Simulation summary

Ba4Sc2Si2O11 in R-3m | HSE06 | calculated min. direct gap 5.91 eV | mass density 5.28 g/cm3 | ΔE vs. competing phases 14 meV per atom